Simulation summary

crystal	symmetry	case	theory	remark	result
CuAl<sub>2</sub> (copper dialuminide)	I4/mcm, #140	Ti randomly substituted for Al, concentration 9% on the aluminum sublattice, 6.2 per 100 sites overall	PBEsol	-	RMS atomic displacement from lattice sites 0.12 Å; maximum principal strain relative to the perfect crystal at equal volume, in any cell, ±2 percentage points 0.8 %
Ni<sub>3</sub>Al (trinickel aluminide)	Pm-3m, #221	Al randomly substituted for Ni, 2.9 per 100 lattice sites, i.e. 4% of the Ni sublattice, ferromagnetic initialization	PBEsol	-	RMS atomic displacement from lattice sites 0.07 Å; maximum principal strain relative to the perfect crystal at equal volume, in any cell, ±2 percentage points 1.6 %
Ir (iridium)	Fm-3m, #225	Ar randomly substituted for Ir, concentration of 2.9 per 100 host sites	PBEsol	-	RMS atomic displacement from lattice sites 0.05 Å; maximum principal strain relative to the perfect crystal at equal volume, in any cell, ±2 percentage points 0.1 %
Al<sub>3</sub>Sc (scandium trialuminide)	Pm-3m, #221	Si randomly substituted for Al, concentration 4% on the aluminum sublattice, 2.9 per 100 sites overall	PBEsol	-	RMS atomic displacement from lattice sites 0.03 Å; maximum principal strain relative to the perfect crystal at equal volume, in any cell, ±2 percentage points 0.2 %
Mo<sub>3</sub>Si (trimolybdenum silicide)	Pm-3n, #223	C randomly substituted for Mo, concentration 8% on the molybdenum sublattice, 6.2 per 100 sites overall	PBEsol	many defects may have changed form on relaxing	RMS atomic displacement from lattice sites 0.30 Å; maximum principal strain relative to the perfect crystal at equal volume, in any cell, ±2 percentage points 1.5 %
TiSi<sub>2</sub> (titanium disilicide)	Cmcm, #63	randomly located oxygen interstitial defects (O_i), 12.1 per 100 lattice sites, begun on the site that a later DFT search found	PBEsol	-	RMS atomic displacement from lattice sites 0.23 Å; maximum principal strain relative to the perfect crystal at equal volume, in any cell, ±2 percentage points 2.9 %; mean number of silicon neighbours around an interstitial 2; mean number of titanium neighbours around an interstitial 1.7
NiSi	Pnma	randomly placed F atoms on Si sites, 12.0 per 100 lattice sites, or 24% of the Si sites	PBEsol	the lattice partly rebuilt itself on relaxing; a cell changed shape, which a film might not allow; not fully relaxed	RMS atomic displacement from lattice sites 0.38 Å; maximum principal strain relative to the perfect crystal at equal volume, in any cell, ±2 percentage points 7.3 %